First-principles data

C14H13ClHgN4O3 (Cc)
functional: r2SCAN+rVV10
principal component of the electric field gradient at the mercury site: -65.4 ×10²¹ V/m²
quadrupole asymmetry parameter for mercury: 0.27
abs(C_Q) for Hg: 612 MHz
highest NQR transition frequency for Hg: 310 MHz

Ho on InGaP2(001)
functional: r2SCAN with HSE06 band edges
remark: this method failed a lab check: a barrier's change between two contacts on one III–V crystal; this method failed a lab check: a barrier's change between two nitrides or other such compounds on Si or Ge; 4f levels left out
Schottky barrier Φ_n: 0.27 eV
Schottky barrier Φ_p: 1.46 eV

La6PN4 (Cmcm)
functional: r2SCAN
magnetic moment per atom: 0.00 Bohr magnetons per atom

Bi2(SeO3)2(SeO4) (C2/c), Vac_Se^×, Wyckoff position 8f (0.13, 0.43, 0.47), in the Se-rich limit
functional: r2SCAN
unrelaxed formation energy E_f: 8.66 eV
net moment change: 2 μ_B

orthorhombic perovskite BaTiO3, Mn_Ti
functional: r2SCAN with HSE06 band edges
remark: By its imaginary polar vibration the perfect crystal would distort at 0 K, and these numbers are for the undistorted form
zero-phonon energy for hole capture at a centre of charge -1: 2.37 eV
reorganization energy for hole capture by the q = -1 defect: 1.15 eV
average phonon energy ⟨ħω⟩ for hole trapping at a defect of charge -1: 63 meV
Huang–Rhys factor (lower bound) for hole capture in the -1 charge state: 18.2
classical energy barrier for hole capture by multiphonon emission at charge -1: 0.32 eV
PL peak position for radiative hole capture by the -1 charge state: 1.22 eV

Co7Ni2Ir (C2/m)
functional: r2SCAN + spin-orbit coupling
magnetocrystalline anisotropy K: 1.48 MJ/m³
magnetocrystalline anisotropy energy: 0.12 meV per magnetic atom
magnetocrystalline anisotropy field μ₀H_A: 2.3 T
hardness parameter κ: 0.86
theoretical maximum energy product: 504 kJ/m³

CaLaCrTiO6 (Pc)
functional: r2SCAN + spin-orbit coupling
magnetocrystalline anisotropy K: 0.0098 MJ/m³
magnetocrystalline anisotropy energy: 0.0071 meV per magnetic atom

Ba4SrGaAl5 (P-6m2)
functional: r2SCAN
principal component of the electric field gradient at the strontium site: -2.47 ×10²¹ V/m²
quadrupole asymmetry parameter for strontium: 0.02
abs(C_Q) for Sr: 18.2 MHz
highest NQR transition frequency for Sr: 3.03 MHz
principal component of the electric field gradient at the gallium site: 6.11 ×10²¹ V/m²
quadrupole asymmetry parameter for gallium: 0.01

cubic Laves phase MgCu2
functional: PBE+D3
speed of sound for longitudinal waves: 5.25 km s⁻¹
v_T: 2.73 km s⁻¹
Debye temperature: 379 K
expt.: Debye temperature 336 K (C15, from elastic constants)

BaPtAu3 (P63/mmc), 197Au Mössbauer spectrum
functional: r2SCAN
nuclear quadrupole splitting of Au: -4.06 mm/s
principal component of the electric field gradient at the gold site: -37.4 ×10²¹ V/m²
quadrupole asymmetry parameter for gold: 0.37

Rb6HgBr8 (R-3)
functional: r2SCAN+rVV10
abs(C_Q) for Hg: 1.03 MHz
highest NQR transition frequency for Hg: 0.515 MHz

monolayer PtSSe stacked on monolayer BiTeCl
functional: r2SCAN+rVV10 with HSE06 band edges
remark: this method failed a lab check: barrier for holes
valence-band offset (BiTeCl minus PtSSe): -1.133 eV